* CaPb2WO6 in C2/m: HSEsol (remark: doubtful: the cell and its end members may not have kept one structure) formation energy referenced to the C2/m phases of Ca3WO6 and Pb3WO6 -43.71 meV per atom